Calculated properties

With G0W0 from HSE06 (with r²SCAN's spin-orbit coupling added), we obtain for Zn3BeO4 in No. 121 (start: HSE06) a lowest direct HSE06+G0W0 bandgap with SOC of 4.46 eV and a difference between the lowest direct and fundamental band gaps (E_dir − E_g) from G₀W₀ on top of HSE06, including SOC of 0.00 eV.